Relaxed structures from a DFT study of these cases:
- the reaction CuCl(PMe3)* + PMe3(g) → CuCl(PMe3)2* at a top Cu atom (originally bonded to 1 O) on bare Cu2O(111)
- the reaction CuCl(PMe3)2* + H* (on O) → Cu vacancy holding 1 H + CuCl(PMe3)2(g) at a top Cu atom (originally bonded to 1 O) on bare Cu2O(111)
- the reaction Cu* + HCl(g) + 2 PMe3(g) → Cu vacancy holding 1 H + CuCl(PMe3)2(g) at a top Cu atom (originally bonded to 1 O) on bare Cu2O(111)
- the vacancy left by removing a top Cu atom (originally bonded to 1 O) and putting 1 H in its place on bare Cu2O(111)
- the etch reaction 1/2 Cu2O(s) + HCl(g) + 2 PMe3(g) → CuCl(PMe3)2(g) + 0.5 H2O(g) of bulk Cu2O (Pn-3m)
- a top Cu atom (originally bonded to 1 O) carrying 1 Cl and 1 PMe3 (the surface has 1 H on its O atoms) on bare Cu2O(111)
- a top Cu atom (originally bonded to 1 O) carrying 1 Cl and 2 PMe3 (the surface has 1 H on its O atoms) on bare Cu2O(111)

They can include metastable forms and reference structures, such as a clean host or a free molecule. Learned potentials proposed many of the starting structures, and made any amorphous part.

A slab (C6ClCu64H19O32P2), relaxed in r2SCAN+rVV10 with the first 48 atoms held:
124
Lattice="11.9648 0 0 -5.9824 10.3618 0 0 0 27.5" pbc="T T F"
O 3.5 1.739 6
O 9.482 1.739 6
O 0.509 6.92 6
O 6.491 6.92 6
Cu -1.04 2.603 6.627
Cu 4.942 2.603 6.627
Cu -4.031 7.784 6.627
Cu 1.951 7.784 6.627
Cu 3.378 0.077 6.687
Cu 9.361 0.077 6.687
Cu 2.124 2.662 6.716
Cu 8.107 2.662 6.716
Cu 0.387 5.258 6.687
Cu 6.369 5.258 6.687
Cu -0.867 7.843 6.716
Cu 5.116 7.843 6.716
O 0.505 3.472 7.111
O 6.487 3.472 7.111
O -2.486 8.653 7.111
O 3.496 8.653 7.111
Cu -2.011 4.684 7.224
Cu 3.971 4.684 7.224
Cu -5.002 9.865 7.224
Cu 0.98 9.865 7.224
O -0.15 0.395 8.472
O 5.833 0.395 8.472
O -3.141 5.576 8.472
O 2.841 5.576 8.472
Cu 0.05 3.676 8.914
Cu 6.032 3.676 8.914
Cu -2.941 8.857 8.914
Cu 3.041 8.857 8.914
Cu 1.334 1.229 9.211
Cu 4.325 1.218 9.158
Cu 7.316 1.229 9.211
Cu 10.307 1.218 9.158
Cu -1.658 6.41 9.211
Cu 1.334 6.399 9.158
Cu 4.325 6.41 9.211
Cu 7.316 6.399 9.158
Cu 2.772 3.872 9.252
Cu 8.754 3.872 9.252
Cu -0.219 9.053 9.252
Cu 5.763 9.053 9.252
O 2.842 2.11 9.836
O 8.824 2.11 9.836
O -0.149 7.291 9.836
O 5.833 7.291 9.836
O 5.692 3.858 10.748
O -3.366 9.082 10.735
O -0.104 3.62 10.76
O 2.896 9.03 10.761
Cu -3.187 7.296 11.237
Cu 5.738 2.111 11.417
Cu -1.567 4.552 11.418
Cu 1.319 4.629 11.444
Cu 4.198 4.742 11.447
Cu 7.263 4.652 11.37
Cu 2.788 7.283 11.438
Cu -1.789 9.84 11.375
Cu 1.342 9.851 11.36
Cu -4.974 10.026 11.358
Cu 4.474 10.015 11.427
Cu -0.209 1.8 11.483
Cu 2.844 1.895 11.642
Cu -0.286 7.144 11.644
Cu 8.902 2.107 11.652
Cu 5.89 7.446 11.661
O -3.104 5.5 11.83
O 5.761 0.318 11.952
O 2.725 5.585 12.128
Cu 11.735 0.347 13.341
O 3.003 1.788 13.46
O 8.831 2.16 13.48
Cu 8.292 6.269 13.464
O -0.37 7.042 13.468
O 5.833 7.382 13.502
Cu 8.834 0.335 13.596
Cu -0.215 5.206 13.603
Cu 1.156 8.063 13.616
Cu 4.231 8.242 13.63
Cu 1.35 2.581 13.673
Cu -1.432 2.804 13.709
Cu 4.488 2.84 13.709
Cu 7.247 3.042 13.723
Cu 5.853 0.201 13.811
Cu 5.891 5.575 13.77
Cu 3.074 0.053 14.018
Cu -1.888 7.911 14.025
O 2.657 8.971 14.097
Cu -4.669 8.221 14.292
O 0.039 3.59 14.373
O 5.798 3.891 14.359
H 2.392 5.542 14.531
O -3.095 8.869 14.933
O 6.16 9.808 14.966
H -5.191 10.326 15.504
C 2.63 5.414 15.592
H 3.713 5.522 15.701
H 2.34 4.405 15.901
H -0.483 6.377 15.913
Cl 0.164 10.269 15.9
H 10.497 1.25 15.987
Cu 2.186 8.758 16.047
H 8.889 1.881 16.391
P 1.818 6.673 16.632
C 9.77 1.375 16.792
C 0.088 6.124 16.808
H 0.031 5.045 16.97
H 5.536 9.208 17.288
P 3.309 10.094 17.417
H 10.213 1.986 17.583
H -0.362 6.656 17.648
C 4.87 9.462 18.114
C 2.496 6.241 18.277
H 3.575 6.395 18.274
H 2.29 5.194 18.516
H 7.395 0.647 18.586
H 4.674 8.564 18.7
H 5.349 10.207 18.754
C 8.318 0.161 18.902
H 2.052 6.878 19.043
H 2.076 9.615 19.448
H 8.877 0.83 19.56

A slab (C6ClCu64H19O32P2, net moment 2 μB), relaxed in r2SCAN+rVV10 with the first 48 atoms held:
124
Lattice="11.9648 0 0 -5.9824 10.3618 0 0 0 27.5" pbc="T T F"
O 3.5 1.739 6
O 9.482 1.739 6
O 0.509 6.92 6
O 6.491 6.92 6
Cu -1.04 2.603 6.627
Cu 4.942 2.603 6.627
Cu -4.031 7.784 6.627
Cu 1.951 7.784 6.627
Cu 3.378 0.077 6.687
Cu 9.361 0.077 6.687
Cu 2.124 2.662 6.716
Cu 8.107 2.662 6.716
Cu 0.387 5.258 6.687
Cu 6.369 5.258 6.687
Cu -0.867 7.843 6.716
Cu 5.116 7.843 6.716
O 0.505 3.472 7.111
O 6.487 3.472 7.111
O -2.486 8.653 7.111
O 3.496 8.653 7.111
Cu -2.011 4.684 7.224
Cu 3.971 4.684 7.224
Cu -5.002 9.865 7.224
Cu 0.98 9.865 7.224
O -0.15 0.395 8.472
O 5.833 0.395 8.472
O -3.141 5.576 8.472
O 2.841 5.576 8.472
Cu 0.05 3.676 8.914
Cu 6.032 3.676 8.914
Cu -2.941 8.857 8.914
Cu 3.041 8.857 8.914
Cu 1.334 1.229 9.211
Cu 4.325 1.218 9.158
Cu 7.316 1.229 9.211
Cu 10.307 1.218 9.158
Cu -1.658 6.41 9.211
Cu 1.334 6.399 9.158
Cu 4.325 6.41 9.211
Cu 7.316 6.399 9.158
Cu 2.772 3.872 9.252
Cu 8.754 3.872 9.252
Cu -0.219 9.053 9.252
Cu 5.763 9.053 9.252
O 2.842 2.11 9.836
O 8.824 2.11 9.836
O -0.149 7.291 9.836
O 5.833 7.291 9.836
O 5.694 3.858 10.746
O -3.372 9.077 10.732
O -0.112 3.645 10.76
O 2.884 9.039 10.759
Cu -3.182 7.293 11.234
Cu 5.736 2.107 11.405
Cu -1.575 4.585 11.415
Cu 7.259 4.667 11.363
Cu 4.203 4.752 11.448
Cu 2.78 7.293 11.438
Cu -1.805 9.847 11.377
Cu 1.328 9.852 11.366
Cu -4.971 10.033 11.363
Cu 4.466 10.019 11.423
Cu -0.211 1.825 11.481
Cu 1.315 4.645 11.458
Cu 2.804 1.889 11.643
Cu -0.293 7.119 11.638
Cu 8.903 2.107 11.65
Cu 5.87 7.536 11.657
O -3.12 5.508 11.864
O 5.744 0.319 11.956
O 2.733 5.595 12.13
Cu 11.719 0.37 13.333
O 2.967 1.811 13.462
O 8.8 2.192 13.477
Cu 8.258 6.334 13.464
O -0.39 7.049 13.463
O 5.8 7.45 13.5
Cu 8.77 0.37 13.61
Cu -0.23 5.216 13.622
Cu 1.122 8.09 13.612
Cu 4.201 8.32 13.623
Cu 1.309 2.601 13.668
Cu -1.457 2.82 13.712
Cu 4.441 2.884 13.667
Cu 7.23 3.097 13.702
Cu 5.845 5.634 13.696
Cu 5.808 0.183 13.813
Cu 3.051 0.073 14.017
Cu -1.886 7.944 14.035
O 2.61 9.006 14.113
O 5.758 3.946 14.279
Cu -4.702 8.28 14.297
O 0.007 3.601 14.398
H 2.364 5.588 14.543
O -3.113 8.887 14.935
O 6.132 9.856 14.978
H 0.738 0.032 15.523
C 2.599 5.448 15.602
H 3.682 5.549 15.714
H 2.301 4.438 15.9
H -0.503 6.389 15.927
Cl 0.108 10.293 15.908
H 10.461 1.301 15.99
Cu 2.159 8.791 16.072
H 8.851 1.928 16.388
P 1.792 6.706 16.65
C 9.732 1.427 16.794
C 0.063 6.156 16.83
H 0.005 5.081 17.014
H 5.506 9.272 17.309
P 3.274 10.148 17.426
H 10.172 2.045 17.582
H -0.392 6.705 17.657
C 4.836 9.526 18.131
C 2.475 6.267 18.291
H 3.554 6.424 18.286
H 2.272 5.22 18.529
H 7.354 0.7 18.588
H 4.641 8.627 18.717
H 5.309 10.274 18.773
C 8.281 0.222 18.907
H 2.033 6.901 19.06
H 2.044 9.679 19.46
H 8.835 0.899 19.561

A slab (C6ClCu64H19O32P2), relaxed in r2SCAN+rVV10 with the first 48 atoms held:
124
Lattice="11.9648 0 0 -5.9824 10.3618 0 0 0 27.5" pbc="T T F"
O 3.5 1.739 6
O 9.482 1.739 6
O 0.509 6.92 6
O 6.491 6.92 6
Cu -1.04 2.603 6.627
Cu 4.942 2.603 6.627
Cu -4.031 7.784 6.627
Cu 1.951 7.784 6.627
Cu 3.378 0.077 6.687
Cu 9.361 0.077 6.687
Cu 2.124 2.662 6.716
Cu 8.107 2.662 6.716
Cu 0.387 5.258 6.687
Cu 6.369 5.258 6.687
Cu -0.867 7.843 6.716
Cu 5.116 7.843 6.716
O 0.505 3.472 7.111
O 6.487 3.472 7.111
O -2.486 8.653 7.111
O 3.496 8.653 7.111
Cu -2.011 4.684 7.224
Cu 3.971 4.684 7.224
Cu -5.002 9.865 7.224
Cu 0.98 9.865 7.224
O -0.15 0.395 8.472
O 5.833 0.395 8.472
O -3.141 5.576 8.472
O 2.841 5.576 8.472
Cu 0.05 3.676 8.914
Cu 6.032 3.676 8.914
Cu -2.941 8.857 8.914
Cu 3.041 8.857 8.914
Cu 1.334 1.229 9.211
Cu 4.325 1.218 9.158
Cu 7.316 1.229 9.211
Cu 10.307 1.218 9.158
Cu -1.658 6.41 9.211
Cu 1.334 6.399 9.158
Cu 4.325 6.41 9.211
Cu 7.316 6.399 9.158
Cu 2.772 3.872 9.252
Cu 8.754 3.872 9.252
Cu -0.219 9.053 9.252
Cu 5.763 9.053 9.252
O 2.842 2.11 9.836
O 8.824 2.11 9.836
O -0.149 7.291 9.836
O 5.833 7.291 9.836
O 5.695 3.862 10.748
O -3.364 9.089 10.734
O -0.11 3.623 10.76
O 2.899 9.031 10.761
Cu -3.189 7.301 11.232
Cu 5.74 2.114 11.416
Cu -1.571 4.561 11.418
Cu 1.316 4.63 11.441
Cu 4.199 4.743 11.446
Cu 7.266 4.655 11.371
Cu 2.788 7.284 11.437
Cu -1.788 9.848 11.377
Cu 1.345 9.853 11.361
Cu -4.971 10.033 11.357
Cu 4.478 10.013 11.427
Cu -0.212 1.804 11.479
Cu 2.844 1.909 11.644
Cu -0.284 7.145 11.644
Cu 8.89 2.106 11.652
Cu 5.903 7.465 11.66
O -3.106 5.509 11.835
O 5.764 0.321 11.953
O 2.723 5.585 12.123
Cu 11.738 0.358 13.341
O 3.002 1.819 13.462
O 8.817 2.157 13.481
Cu 8.321 6.298 13.471
O -0.36 7.048 13.468
O 5.869 7.416 13.502
Cu 8.83 0.333 13.602
Cu -0.222 5.212 13.607
Cu 1.173 8.06 13.607
Cu 4.259 8.264 13.63
Cu 1.341 2.596 13.675
Cu -1.446 2.801 13.71
Cu 4.484 2.879 13.698
Cu 7.243 3.06 13.716
Cu 5.85 0.181 13.811
Cu 5.911 5.608 13.766
Cu 3.097 0.085 14.022
Cu -1.863 7.938 14.032
O 2.673 8.966 14.096
O 5.799 3.923 14.348
Cu -4.636 8.255 14.299
O 0.022 3.593 14.374
H 2.388 5.558 14.528
O -3.064 8.903 14.942
O 6.183 9.837 14.969
H 0.805 0.009 15.502
C 2.632 5.425 15.587
H 3.717 5.526 15.688
H 2.338 4.417 15.895
H -0.465 6.401 15.913
Cl 0.182 10.272 15.901
H 10.506 1.275 15.998
Cu 2.208 8.771 16.051
H 8.894 1.895 16.399
P 1.835 6.687 16.634
C 9.776 1.395 16.803
C 0.101 6.151 16.812
H 0.035 5.074 16.982
H 5.556 9.241 17.288
P 3.324 10.111 17.422
H 10.214 2.009 17.594
H -0.347 6.692 17.647
C 4.889 9.485 18.116
C 2.515 6.247 18.274
H 3.595 6.397 18.268
H 2.305 5.202 18.513
H 7.404 0.646 18.592
H 4.699 8.581 18.695
H 5.364 10.229 18.761
C 8.331 0.167 18.907
H 2.078 6.885 19.043
H 2.093 9.618 19.45
H 8.882 0.838 19.569

A slab (C6ClCu64H19O32P2, net moment 2 μB), relaxed in r2SCAN+rVV10 with the first 48 atoms held:
124
Lattice="11.9648 0 0 -5.9824 10.3618 0 0 0 27.5" pbc="T T F"
O 3.5 1.739 6
O 9.482 1.739 6
O 0.509 6.92 6
O 6.491 6.92 6
Cu -1.04 2.603 6.627
Cu 4.942 2.603 6.627
Cu -4.031 7.784 6.627
Cu 1.951 7.784 6.627
Cu 3.378 0.077 6.687
Cu 9.361 0.077 6.687
Cu 2.124 2.662 6.716
Cu 8.107 2.662 6.716
Cu 0.387 5.258 6.687
Cu 6.369 5.258 6.687
Cu -0.867 7.843 6.716
Cu 5.116 7.843 6.716
O 0.505 3.472 7.111
O 6.487 3.472 7.111
O -2.486 8.653 7.111
O 3.496 8.653 7.111
Cu -2.011 4.684 7.224
Cu 3.971 4.684 7.224
Cu -5.002 9.865 7.224
Cu 0.98 9.865 7.224
O -0.15 0.395 8.472
O 5.833 0.395 8.472
O -3.141 5.576 8.472
O 2.841 5.576 8.472
Cu 0.05 3.676 8.914
Cu 6.032 3.676 8.914
Cu -2.941 8.857 8.914
Cu 3.041 8.857 8.914
Cu 1.334 1.229 9.211
Cu 4.325 1.218 9.158
Cu 7.316 1.229 9.211
Cu 10.307 1.218 9.158
Cu -1.658 6.41 9.211
Cu 1.334 6.399 9.158
Cu 4.325 6.41 9.211
Cu 7.316 6.399 9.158
Cu 2.772 3.872 9.252
Cu 8.754 3.872 9.252
Cu -0.219 9.053 9.252
Cu 5.763 9.053 9.252
O 2.842 2.11 9.836
O 8.824 2.11 9.836
O -0.149 7.291 9.836
O 5.833 7.291 9.836
O 5.697 3.858 10.746
O -3.369 9.079 10.733
O -0.111 3.646 10.76
O 2.887 9.037 10.759
Cu -3.182 7.294 11.234
Cu 5.739 2.106 11.405
Cu -1.575 4.586 11.413
Cu 7.261 4.668 11.363
Cu 4.207 4.752 11.449
Cu 2.783 7.292 11.439
Cu -1.802 9.849 11.377
Cu 1.331 9.851 11.367
Cu -4.97 10.034 11.361
Cu 4.467 10.019 11.422
Cu -0.211 1.826 11.48
Cu 1.318 4.644 11.459
Cu 2.81 1.894 11.643
Cu -0.288 7.119 11.639
Cu 8.901 2.103 11.651
Cu 5.882 7.538 11.657
O -3.118 5.51 11.866
O 5.748 0.319 11.958
O 2.735 5.594 12.131
Cu 11.722 0.369 13.331
O 2.972 1.819 13.463
O 8.8 2.183 13.478
Cu 8.278 6.339 13.471
O -0.381 7.048 13.464
O 5.826 7.453 13.5
Cu 8.78 0.361 13.61
Cu -0.229 5.216 13.624
Cu 1.136 8.084 13.609
Cu 4.223 8.316 13.621
Cu 1.308 2.601 13.663
Cu -1.458 2.815 13.711
Cu 4.447 2.891 13.667
Cu 7.233 3.094 13.704
Cu 5.862 5.637 13.696
Cu 5.819 0.176 13.813
Cu 3.066 0.083 14.022
Cu -1.87 7.952 14.042
O 2.628 8.994 14.11
O 5.766 3.95 14.281
Cu -4.679 8.287 14.301
O 0.005 3.598 14.396
H 2.376 5.58 14.538
O -3.093 8.898 14.942
O 6.148 9.86 14.976
H 0.751 0.042 15.519
C 2.616 5.439 15.596
H 3.7 5.535 15.702
H 2.316 4.431 15.897
H -0.479 6.391 15.932
Cl 0.133 10.283 15.906
H 10.478 1.303 15.995
Cu 2.188 8.786 16.07
H 8.866 1.922 16.396
P 1.819 6.7 16.648
C 9.749 1.424 16.8
C 0.088 6.156 16.834
H 0.029 5.081 17.017
H 5.534 9.273 17.306
P 3.299 10.141 17.427
H 10.187 2.04 17.589
H -0.362 6.706 17.662
C 4.863 9.521 18.13
C 2.506 6.257 18.286
H 3.586 6.41 18.277
H 2.301 5.211 18.524
H 7.375 0.681 18.593
H 4.671 8.619 18.713
H 5.333 10.268 18.774
C 8.304 0.205 18.91
H 2.07 6.893 19.057
H 2.069 9.659 19.459
H 8.855 0.882 19.567

A slab (C6ClCu64H19O32P2), relaxed in r2SCAN+rVV10 with the first 48 atoms held:
124
Lattice="11.9648 0 0 -5.9824 10.3618 0 0 0 27.5" pbc="T T F"
O 3.5 1.739 6
O 9.482 1.739 6
O 0.509 6.92 6
O 6.491 6.92 6
Cu -1.04 2.603 6.627
Cu 4.942 2.603 6.627
Cu -4.031 7.784 6.627
Cu 1.951 7.784 6.627
Cu 3.378 0.077 6.687
Cu 9.361 0.077 6.687
Cu 2.124 2.662 6.716
Cu 8.107 2.662 6.716
Cu 0.387 5.258 6.687
Cu 6.369 5.258 6.687
Cu -0.867 7.843 6.716
Cu 5.116 7.843 6.716
O 0.505 3.472 7.111
O 6.487 3.472 7.111
O -2.486 8.653 7.111
O 3.496 8.653 7.111
Cu -2.011 4.684 7.224
Cu 3.971 4.684 7.224
Cu -5.002 9.865 7.224
Cu 0.98 9.865 7.224
O -0.15 0.395 8.472
O 5.833 0.395 8.472
O -3.141 5.576 8.472
O 2.841 5.576 8.472
Cu 0.05 3.676 8.914
Cu 6.032 3.676 8.914
Cu -2.941 8.857 8.914
Cu 3.041 8.857 8.914
Cu 1.334 1.229 9.211
Cu 4.325 1.218 9.158
Cu 7.316 1.229 9.211
Cu 10.307 1.218 9.158
Cu -1.658 6.41 9.211
Cu 1.334 6.399 9.158
Cu 4.325 6.41 9.211
Cu 7.316 6.399 9.158
Cu 2.772 3.872 9.252
Cu 8.754 3.872 9.252
Cu -0.219 9.053 9.252
Cu 5.763 9.053 9.252
O 2.842 2.11 9.836
O 8.824 2.11 9.836
O -0.149 7.291 9.836
O 5.833 7.291 9.836
O 5.685 3.855 10.748
O -3.37 9.068 10.736
O -0.099 3.633 10.764
O 2.881 9.062 10.755
Cu -3.187 7.283 11.245
Cu 5.716 2.115 11.433
Cu -1.57 4.57 11.402
Cu 1.321 4.655 11.447
Cu 7.252 4.664 11.358
Cu 4.198 4.76 11.445
Cu 2.778 7.302 11.405
Cu -1.806 9.848 11.382
Cu 1.327 9.881 11.368
Cu -4.973 10.022 11.364
Cu 4.484 10.03 11.398
Cu -0.207 1.807 11.465
Cu 2.869 1.911 11.644
Cu 8.83 2.152 11.648
Cu -0.334 7.057 11.634
Cu 5.862 7.425 11.663
O -3.116 5.491 11.856
O 5.737 0.325 11.98
O 2.732 5.614 12.121
Cu 11.729 0.376 13.328
O 2.996 1.793 13.461
O 8.763 2.227 13.471
Cu 8.236 6.286 13.46
O -0.42 6.98 13.462
O 5.75 7.421 13.501
Cu 1.073 8.064 13.519
Cu 4.179 8.362 13.549
Cu 8.692 0.412 13.635
Cu 1.362 2.591 13.734
Cu -1.469 2.783 13.727
Cu 4.438 2.889 13.738
Cu 7.183 3.118 13.734
Cu -0.228 5.175 13.717
Cu 5.764 0.065 13.83
Cu 5.82 5.616 13.775
Cu 3.032 0.053 14.016
O 2.551 9.014 14.002
Cu -1.894 7.898 14.06
Cu -4.724 8.228 14.27
O 0.006 3.534 14.424
O 5.734 3.945 14.4
H 3.001 6.124 14.753
O -3.146 8.858 14.908
O 6.078 9.794 14.937
H -5.355 10.307 15.557
H 1.511 5.943 15.681
C 2.599 6.022 15.766
H 8.734 2.947 15.92
Cu 2.613 9.496 15.946
Cl 0.063 10.096 15.92
H 2.987 5.098 16.204
H -0.741 1.786 16.343
H 5.373 7.38 16.264
H 7.246 2.366 16.681
C 8.318 2.507 16.829
P 3.023 7.464 16.802
P 9.12 0.901 17.138
C 4.789 7.194 17.168
C 10.873 1.377 17.294
H 11.473 0.5 17.541
H 4.973 6.174 17.515
H 8.492 3.192 17.662
H 5.12 7.905 17.927
H -0.971 2.136 18.071
H 1.126 7.092 18.245
C 2.207 7.037 18.379
H 2.481 6.03 18.701
H 7.588 0.326 18.917
C 8.647 0.583 18.877
H 2.492 7.751 19.151
H 3.24 10.102 19.262
H 8.832 1.458 19.504

A slab (C6ClCu64H19O32P2, net moment 2 μB), relaxed in r2SCAN+rVV10 with the first 48 atoms held:
124
Lattice="11.9648 0 0 -5.9824 10.3618 0 0 0 27.5" pbc="T T F"
O 3.5 1.739 6
O 9.482 1.739 6
O 0.509 6.92 6
O 6.491 6.92 6
Cu -1.04 2.603 6.627
Cu 4.942 2.603 6.627
Cu -4.031 7.784 6.627
Cu 1.951 7.784 6.627
Cu 3.378 0.077 6.687
Cu 9.361 0.077 6.687
Cu 2.124 2.662 6.716
Cu 8.107 2.662 6.716
Cu 0.387 5.258 6.687
Cu 6.369 5.258 6.687
Cu -0.867 7.843 6.716
Cu 5.116 7.843 6.716
O 0.505 3.472 7.111
O 6.487 3.472 7.111
O -2.486 8.653 7.111
O 3.496 8.653 7.111
Cu -2.011 4.684 7.224
Cu 3.971 4.684 7.224
Cu -5.002 9.865 7.224
Cu 0.98 9.865 7.224
O -0.15 0.395 8.472
O 5.833 0.395 8.472
O -3.141 5.576 8.472
O 2.841 5.576 8.472
Cu 0.05 3.676 8.914
Cu 6.032 3.676 8.914
Cu -2.941 8.857 8.914
Cu 3.041 8.857 8.914
Cu 1.334 1.229 9.211
Cu 4.325 1.218 9.158
Cu 7.316 1.229 9.211
Cu 10.307 1.218 9.158
Cu -1.658 6.41 9.211
Cu 1.334 6.399 9.158
Cu 4.325 6.41 9.211
Cu 7.316 6.399 9.158
Cu 2.772 3.872 9.252
Cu 8.754 3.872 9.252
Cu -0.219 9.053 9.252
Cu 5.763 9.053 9.252
O 2.842 2.11 9.836
O 8.824 2.11 9.836
O -0.149 7.291 9.836
O 5.833 7.291 9.836
O 5.679 3.865 10.746
O -3.37 9.075 10.736
O -0.1 3.634 10.764
O 2.882 9.071 10.755
Cu -3.188 7.291 11.245
Cu 5.718 2.128 11.429
Cu -1.572 4.563 11.414
Cu 7.251 4.661 11.355
Cu 4.191 4.764 11.448
Cu 2.778 7.305 11.396
Cu -1.81 9.862 11.383
Cu 1.327 9.892 11.363
Cu -4.971 10.023 11.367
Cu 4.485 10.038 11.394
Cu -0.201 1.811 11.475
Cu 1.319 4.657 11.45
Cu 2.859 1.941 11.647
Cu 8.839 2.177 11.647
Cu -0.335 7.061 11.637
Cu 5.834 7.394 11.666
O -3.117 5.497 11.846
O 5.736 0.338 11.971
O 2.726 5.622 12.126
Cu 11.73 0.368 13.332
Cu 8.183 6.265 13.449
O 2.996 1.831 13.464
O 8.764 2.251 13.468
O -0.447 7.002 13.467
O 5.702 7.401 13.504
Cu 1.024 8.116 13.515
Cu 4.138 8.362 13.503
Cu 8.677 0.433 13.611
Cu 1.36 2.627 13.741
Cu -1.464 2.803 13.721
Cu 7.187 3.151 13.737
Cu -0.243 5.193 13.714
Cu 5.778 0.141 13.825
Cu 4.456 2.902 13.762
Cu 5.803 5.604 13.807
Cu 2.994 0.077 13.97
Cu -1.955 7.898 13.999
O 2.524 9.034 13.997
Cu 7.189 8.24 14.245
O 0 3.558 14.441
O 5.744 3.945 14.465
H 2.96 6.179 14.753
O -3.188 8.875 14.851
O 6.051 9.773 14.953
H -5.355 10.278 15.557
H 1.449 6.083 15.662
C 2.538 6.108 15.761
H 8.827 3.021 15.89
Cu 2.675 9.575 15.909
Cl 0.076 10.185 15.915
H 2.87 5.17 16.214
H 5.364 7.364 16.26
H -0.662 1.835 16.364
H 7.322 2.464 16.637
C 8.395 2.589 16.794
P 3.02 7.535 16.792
P 9.174 0.974 17.115
C 4.773 7.199 17.163
C 10.929 1.429 17.307
H 4.917 6.172 17.508
H 11.511 0.544 17.568
H 8.572 3.271 17.629
H 5.129 7.897 17.923
H -0.922 2.185 18.087
H 1.103 7.243 18.227
C 2.18 7.147 18.367
H 2.413 6.132 18.695
C 8.66 0.659 18.843
H 7.598 0.411 18.859
H 2.488 7.852 19.139
H 3.238 10.173 19.24
H 8.84 1.532 19.474

A slab (C6ClCu64H19O32P2), relaxed in r2SCAN+rVV10 with the first 48 atoms held:
124
Lattice="11.9648 0 0 -5.9824 10.3618 0 0 0 27.5" pbc="T T F"
O 3.5 1.739 6
O 9.482 1.739 6
O 0.509 6.92 6
O 6.491 6.92 6
Cu -1.04 2.603 6.627
Cu 4.942 2.603 6.627
Cu -4.031 7.784 6.627
Cu 1.951 7.784 6.627
Cu 3.378 0.077 6.687
Cu 9.361 0.077 6.687
Cu 2.124 2.662 6.716
Cu 8.107 2.662 6.716
Cu 0.387 5.258 6.687
Cu 6.369 5.258 6.687
Cu -0.867 7.843 6.716
Cu 5.116 7.843 6.716
O 0.505 3.472 7.111
O 6.487 3.472 7.111
O -2.486 8.653 7.111
O 3.496 8.653 7.111
Cu -2.011 4.684 7.224
Cu 3.971 4.684 7.224
Cu -5.002 9.865 7.224
Cu 0.98 9.865 7.224
O -0.15 0.395 8.472
O 5.833 0.395 8.472
O -3.141 5.576 8.472
O 2.841 5.576 8.472
Cu 0.05 3.676 8.914
Cu 6.032 3.676 8.914
Cu -2.941 8.857 8.914
Cu 3.041 8.857 8.914
Cu 1.334 1.229 9.211
Cu 4.325 1.218 9.158
Cu 7.316 1.229 9.211
Cu 10.307 1.218 9.158
Cu -1.658 6.41 9.211
Cu 1.334 6.399 9.158
Cu 4.325 6.41 9.211
Cu 7.316 6.399 9.158
Cu 2.772 3.872 9.252
Cu 8.754 3.872 9.252
Cu -0.219 9.053 9.252
Cu 5.763 9.053 9.252
O 2.842 2.11 9.836
O 8.824 2.11 9.836
O -0.149 7.291 9.836
O 5.833 7.291 9.836
O -3.362 9.088 10.736
O -0.11 3.625 10.76
O 5.705 3.852 10.751
O 2.892 9.036 10.76
Cu -3.19 7.3 11.234
Cu 5.733 2.11 11.432
Cu -1.577 4.57 11.4
Cu 1.322 4.637 11.432
Cu 4.212 4.747 11.439
Cu 7.263 4.667 11.373
Cu 2.788 7.28 11.415
Cu -1.787 9.851 11.381
Cu 1.341 9.861 11.372
Cu -4.973 10.028 11.354
Cu 4.483 10.013 11.41
Cu -0.224 1.794 11.454
Cu 2.908 1.914 11.644
Cu -0.32 7.122 11.641
Cu 8.817 2.09 11.652
Cu 5.928 7.438 11.659
O -3.111 5.511 11.852
O 5.758 0.32 11.981
O 2.737 5.586 12.113
Cu 11.732 0.363 13.328
O 3.04 1.823 13.464
O 8.768 2.129 13.481
Cu -3.629 6.329 13.48
O -0.407 7.02 13.468
O 5.89 7.431 13.503
Cu 8.751 0.309 13.634
Cu -0.253 5.199 13.635
Cu 1.141 8.014 13.573
Cu 4.278 8.29 13.581
Cu 1.381 2.599 13.663
Cu -1.481 2.761 13.67
Cu 4.497 2.902 13.737
Cu 5.857 0.082 13.83
Cu 7.219 3.056 13.771
Cu 5.926 5.619 13.769
O 2.652 8.916 14.042
Cu 3.12 0.103 14.065
Cu -1.855 7.945 14.106
O 0.003 3.547 14.304
Cu -4.624 8.28 14.311
O 5.798 3.953 14.406
H 2.893 5.704 14.572
O -3.066 8.926 14.986
O 6.169 9.857 14.964
H 0.776 0.04 15.502
H 1.461 5.417 15.567
C 2.549 5.525 15.596
Cl 0.214 10.091 15.904
H 2.984 4.586 15.955
Cu 2.647 9.002 16.035
H 10.523 1.869 16.07
H 5.341 6.899 16.098
H 8.812 2.289 16.259
P 2.997 6.908 16.695
C 9.69 1.9 16.778
C 4.775 6.612 16.988
H 4.968 5.559 17.202
P 9.341 0.22 17.384
H 9.95 2.569 17.602
H 5.666 9.902 17.56
H 5.125 7.229 17.816
H 1.163 6.482 18.209
H 7.248 0.958 18.319
C 2.248 6.399 18.282
C 4.894 10.169 18.282
H 2.517 5.371 18.534
C 8.167 0.552 18.742
H 11.216 0.647 18.893
H 4.714 9.31 18.931
H 2.589 7.064 19.076
H 1.937 9.983 19.255
H 8.588 1.261 19.459
